orthorhombic Br3CsCu(001) slab in C2221, top layer a half-occupied layer of CsBr, then Br by r²SCAN+rVV10 → outer atoms move out from slab middle (Cs) -0.09 Å, outer atoms move out from slab middle (Br) -0.10 Å
tetragonal BaP2Pd2(100) slab in P4/mmm, top layer a half-occupied layer of PdP2, then BaPd by r2SCAN → outer atoms move out from slab middle (Pd) 0.12 Å, outer atoms move out from slab middle (P) -0.17 Å
orthorhombic CMo2, dilute Se dopant by r2SCAN (remark: it replaces C; with a chemical potential of -0.4 eV for the replaced atom) → heat of solution from its element 3.61 eV
m-HfO2, complex formed by Mg at the Hf position and N at the O position by r2SCAN → transition level above valence band (+2/+1) 1.15 eV, transition level above valence band (+1/0) 1.34 eV, transition level above valence band (0/-3) 1.75 eV
CaFeIrSi2 in I-4m2, neutral Ir vacancy, Ir-rich by r2SCAN → defect formation energy 3.0 eV
rhombohedral Se8Sn3Te in R-3m, F at the Se position, 18h position, fractional coordinates 0.16, 0.84, 0.08 by r²SCAN+rVV10 with HSE06 band edges → transition level above valence band (+1/0) 0.29 eV, transition level below conduction band (+1/0) 0.01 eV
monoclinic C10H14Cl4CoN4 in C2/c by r²SCAN+rVV10 → energy above hull 164 meV/atom, cohesive energy 4.53 eV/atom, density 1.74 g/cm³
tetragonal MnSiTb(102) slab in P4/nmm, top layer Si, then Tb and Mn by r2SCAN → tensile surface stress averaged over directions 0.6 N/m
delta-WN in P-6m2, neutral N vacancy, N-rich by r2SCAN → defect formation energy -0.4 eV
zinc-blende CdTe in F-43m, As at the Te position by DD-RSH-CAM (remark: further charges may be stable) → emission width at 300 K (electron capture at charge 0) 0.27 eV
orthorhombic I2O6Pd in Pbca, Pd self-interstitial, μ_i fixed by the host's decomposition phases by r²SCAN+rVV10 with HSE06 band edges → formation energy with Fermi level at valence band top (charge +2) 0.60 eV, formation energy with Fermi level at valence band top (charge +1) 1.30 eV, formation energy with Fermi level at valence band top (charge 0) 2.91 eV, formation energy with Fermi level at valence band top (charge -1) 5.20 eV
rhombohedral B6O18Sr7Zr in R-3, Zr vacancy by r²SCAN with HSE06 band edges → transition level above valence band (-3/-4) 2.97 eV, transition level below conduction band (-3/-4) 2.89 eV
alpha-Al2O3 in R-3c, F on O's site next to Hf on Al's site by HSE06 → transition level above valence band (-1/-2) 7.21 eV, transition level below conduction band (-1/-2) 0.90 eV
monoclinic BaMo3O10 in P21/c, neutral Mo vacancy, Wyckoff 4e, x = 0.28, y = 0.14, z = 0.6, molybdenum-rich growth conditions by r2SCAN → unrelaxed formation energy 17.79 eV, change of net moment 2 μB
CaAu2 in Imma, (101) surface, ending in 2 Au over Ca by r2SCAN → work function 4.5 eV
4H-SiC in P63mc, Ca on C's site, site 2b at 1/3 2/3 0.44, in the growth that favours it most by r²SCAN with HSE06 band edges → formation energy with Fermi level at valence band top (charge +4) 6.14 eV, formation energy with Fermi level at valence band top (charge +3) 6.54 eV, formation energy with Fermi level at valence band top (charge +2) 7.61 eV, formation energy with Fermi level at valence band top (charge 0) 11.46 eV, formation energy with Fermi level at valence band top (charge -1) 14.21 eV, formation energy with Fermi level at valence band top (charge -2) 17.04 eV